First-principles data

formula, symmetry, case, functional, remark, result
C15b Laves phase Cu4MgSn, -, -, DFT-PBEsol, -, electron-phonon resistivity at 300 K 9.1 μΩ·cm
Si2Sn, "I-4m2, no. 119", ε_biax = -1% in the (001) plane, PET-OMat-S (machine-learned potential), -, elastic strain energy 1.785 meV atom⁻¹; direction-averaged in-plane stress σip (positive for tension) -1.149 GPa
BaN4Sn2Sr, "I-4, no. 82", +1% strain applied along the [110] axis, DFT-r2SCAN, without LO-TO splitting, maximum zone-center phonon frequency (no LO-TO splitting) 674 cm^-1
BaAgZn2Ga, Imm2, -, r²SCAN+SOC, -, formation energy per atom -0.27 eV/atom